## Zr4GaSb in P-6m2, #187
DFT-r2SCAN results
net magnetization: 0.00 μB per atom